First-principles data

CuPt-ordered In$_{2}$AsSb [R3m, no. 160], +1.6% (11$\bar{2}$0) biaxial strain | PBEsol (remark: doubtful) | electronic density of states near the Fermi level (within about 0.2 eV) 0.040 states/eV per atom
CoNiGeSi [P21/m], on the lattice of PtNiGeSi | r2SCAN | electronic density of states near the Fermi level (within about 0.2 eV) 0.337 states/eV per atom
intermetallic In$_{2}$CuSn [P3m1, no. 156] | PBE | electronic density of states near the Fermi level (within about 0.2 eV) 0.481 states/eV per atom | avg. Fermi velocity v$_{F}$ 8.727 10⁵ m/s
PtGe$_{2}$ (platinum germanide) [P6/mmm, no. 191] | LDA | electronic density of states near the Fermi level (within about 0.2 eV) 0.730 states/eV per atom | avg. Fermi velocity v$_{F}$ 5.632 10⁵ m/s
VOSe [Pmn2$_{1}$, no. 31] | PBEsol | electronic density of states near the Fermi level (within about 0.2 eV) 0.556 states/eV per atom | spin polarization ratio near the Fermi energy 65.62 % | largest local magnetic moment (spin contribution) 1.243 Bohr magnetons
rhombohedral Bi [R-3m] | PBE+D3(BJ) (remark: doubtful) | electronic density of states near the Fermi level (within about 0.2 eV) 0.065 states/eV per atom
intermetallic Cs$_{3}$Bi$_{2}$ [C2/c, no. 15], +1% strain applied along the [100] axis | PBE | electronic density of states near the Fermi level (within about 0.2 eV) 1.181 states/eV per atom
NbZrCN [R3m, no. 160] | TPSS | electronic density of states near the Fermi level (within about 0.2 eV) 0.335 states/eV per atom | avg. Fermi velocity v$_{F}$ 6.622 10⁵ m/s
PdNb2Te6, sheet | r2SCAN+rVV10 | electronic density of states near the Fermi level (within about 0.2 eV) 0.268 states/eV per atom
AgCu2Al [R3m], at 1.5 GPa | PBEsol | electronic density of states near the Fermi level (within about 0.2 eV) 0.269 states/eV per atom
AlBNAs [R3m, no. 160], P = 2 GPa | revTPSS | electronic density of states near the Fermi level (within about 0.2 eV) 0.146 states/eV per atom
rock-salt NbC | LDA | electronic density of states near the Fermi level (within about 0.2 eV) 0.372 states/eV per atom | avg. Fermi velocity v$_{F}$ 7.994 10⁵ m/s
PbSi2CGe2 [P3m1] | LDA (remark: doubtful: the cells may differ in a second way, such as a distortion that only some of them made, so their differences needn't come from the stated change) | electronic density of states near the Fermi level (within about 0.2 eV) 0.325 states/eV per atom
intermetallic AuCu$_{3}$Sn$_{4}$ [P$\bar{3}$m1, no. 164], +3.6% [11$\bar{2}$0]/[1$\bar{1}$00] shear strain | r2SCAN | electronic density of states near the Fermi level (within about 0.2 eV) 0.336 states/eV per atom
intermetallic Ni$_{3}$Ag$_{3}$Sn$_{2}$ [Pm, no. 6], +2.4% (001) biaxial strain | WC | electronic density of states near the Fermi level (within about 0.2 eV) 0.471 states/eV per atom | E$_{strain}$ 8.801 meV atom⁻¹ | avg. in-plane stress (+ = tension) 3.545 GPa
CaCuOS [Pmmm, no. 47], P = 5 GPa | PBEsol (remark: doubtful) | electronic density of states near the Fermi level (within about 0.2 eV) 0.226 states/eV per atom
WSiC$_{2}$ [I$\bar{4}$2d, no. 122], -1% (001) biaxial strain | PBEsol | electronic density of states near the Fermi level (within about 0.2 eV) 0.609 states/eV per atom | E$_{strain}$ 2.267 meV atom⁻¹ | avg. in-plane stress (+ = tension) -3.015 GPa
intermetallic Ni$_{3}$Sn$_{2}$Bi$_{2}$ [Cm, no. 8], -3% (010) biaxial strain | PBEsol (remark: doubtful: the k-mesh, or the interpolation on it, may be too coarse) | electronic density of states near the Fermi level (within about 0.2 eV) 0.425 states/eV per atom
GeSi$_{4}$C$_{4}$Sn [Imm2, no. 44], +2% (001) biaxial strain, out-of-plane dimension fixed | PBE | electronic density of states near the Fermi level (within about 0.2 eV) 0.113 states/eV per atom | E$_{strain}$ 10.74 meV atom⁻¹ | avg. in-plane stress (+ = tension) 6.369 GPa
VN [P-6m2], on the lattice of WN | PBEsol (remark: doubtful) | electronic density of states near the Fermi level (within about 0.2 eV) 0.137 states/eV per atom
InBSb$_{2}$ [P$\bar{4}$m2, no. 115], +1.5% strain applied along the [001] axis | PBE (remark: doubtful) | electronic density of states near the Fermi level (within about 0.2 eV) 0.110 states/eV per atom
GeTe [F-43m] | LDA | electronic density of states near the Fermi level (within about 0.2 eV) 0.176 states/eV per atom | avg. Fermi velocity v$_{F}$ 3.374 10⁵ m/s
intermetallic Nb$_{3}$W$_{2}$Mo$_{2}$ [Fmm2, no. 42] | LAK | electronic density of states near the Fermi level (within about 0.2 eV) 0.648 states/eV per atom
intermetallic MnCoPd$_{2}$ [Pmmm, no. 47] | PBEsol | electronic density of states near the Fermi level (within about 0.2 eV) 0.853 states/eV per atom | avg. Fermi velocity v$_{F}$ 3.002 10⁵ m/s | spin polarization ratio near the Fermi energy -62.53 % | largest local magnetic moment (spin contribution) 3.736 Bohr magnetons
Si$_{7}$C [P$\bar{4}$3m, no. 215] | optB88-vdW | electronic density of states near the Fermi level (within about 0.2 eV) 0.037 states/eV per atom
HfCoNi$_{2}$Si$_{4}$ (hafnium cobalt nickel silicide) [Pm, no. 6], -1% strain applied along the [100] axis | WC | electronic density of states near the Fermi level (within about 0.2 eV) 0.481 states/eV per atom
GaSbSe$_{3}$, 2D sheet, biaxially strained in plane by +1% | PBE (remark: doubtful) | electronic density of states near the Fermi level (within about 0.2 eV) 0.247 states/eV per atom
Co3NiGe4 [R3], +0.8% biaxial strain in the (0001) plane | LDA (remark: doubtful: the k-mesh, or the interpolation on it, may be too coarse) | electronic density of states near the Fermi level (within about 0.2 eV) 0.425 states/eV per atom
Ba$_{2}$FeVO$_{6}$ (barium iron vanadium oxide) [Pmm2, no. 25] | AM05+U | electronic density of states near the Fermi level (within about 0.2 eV) 0.076 states/eV per atom | spin polarization ratio near the Fermi energy 69.24 % | largest local magnetic moment (spin contribution) 4.217 Bohr magnetons
Ti [Fm$\bar{3}$m, no. 225], +3% (110) biaxial strain | LAK | electronic density of states near the Fermi level (within about 0.2 eV) 1.466 states/eV per atom | avg. Fermi velocity v$_{F}$ 3.430 10⁵ m/s
intermetallic V$_{3}$Pt [Pm$\bar{3}$n, no. 223] | LAK | electronic density of states near the Fermi level (within about 0.2 eV) 1.277 states/eV per atom
Ge$_{2}$SbGaTe$_{5}$ [P3m1, no. 156], +2.4% strain applied along the [0001] axis | rev-vdW-DF2 | electronic density of states near the Fermi level (within about 0.2 eV) 0.335 states/eV per atom | E$_{strain}$ 1.682 meV atom⁻¹ | uniaxial stress (+ tensile, − compressive) 0.790 GPa